[DFT (r2SCAN)] (Mg, Ta)-codoped w-AlN with Mg on 25% and Ta on 12.5% of cation sites, stress-free, one quasi-random Al30Mg12Ta6N48 cell, single domain (remark: not checked against measurements): e33 = 1.95 C/m², e31 = -0.53 C/m², e15 = -0.25 C/m², thin-film piezoelectric stress constant e31,f (clamped) = -1.44 C/m²